At the GGA-PBEsol level, rhombohedral AgLiCl2 (space group R-3m, No. 166) shows an energy of formation of -1.1 eV/atom.
According to HSE06@PBE, triclinic Cd3ZnBe2S6 (space group P1, No. 1) has a computed smallest direct gap of 3.047 eV.
At the GGA-PBEsol level, VMoN2 (space group P3m1) (-0.5% biaxial strain in the (0001) plane) shows a lattice constant a of 2.768 Å, a lattice constant c of 10.94 Å, a density of 8.007 g/cm³, a mean distance to the nearest neighbour of 2.084 Å, a shortest distance from V to its first shell of neighbours of 2.052 Å and a longest distance from V to its first shell of neighbours of 2.078 Å.
At the GLLB-SC level, Zn2Sn2P3As (space group C2) (+2% biaxial strain in the (010) plane, other dimensions held) shows a hole mass (harmonic mean over directions) of 0.156 m_e.
According to WC, A15 V3Ga (space group Pm-3n) has a density of states within about 0.2 eV of the Fermi level of 1.671 states/eV per atom, a spin polarisation near the Fermi level of -5.89 % and a largest spin moment on one atom of 0.292 μB.
At the GGA-PBEsol level, tetragonal Al6Co2Pt (space group P4/mmm, No. 123) (under an applied pressure of 8 GPa) shows a density of states within about 0.2 eV of the Fermi level of 0.486 states/eV per atom.
According to r2SCAN+rVV10, hexagonal Ga2SbCl (space group P-6m2, No. 187) has a density of states within about 0.2 eV of the Fermi level of 0.235 states/eV per atom.
According to PW91, a sheet of ZrSnSe4 (+2.4% biaxial strain in its plane) has a density of states within about 0.2 eV of the Fermi level of 0.205 states/eV per atom.
According to GGA-PBEsol, orthorhombic ZrCu (space group Cmcm, No. 63) has a volume of 17 Å³/atom.
According to GGA-PBEsol, rhombohedral TaNa2NO6 (space group R32, No. 155) has a volume of 14 Å³/atom.
At the GGA-PBEsol level, rhombohedral RuV2TiO6 (space group R3, No. 146) (ε_biax = +0.5% in the (0001) plane) shows a volume of 10 Å³/atom.
At the GGA-PBE level, orthorhombic Ti2MgBaO6 (space group Pmm2, No. 25) shows an energy of formation of -2.9 eV/atom.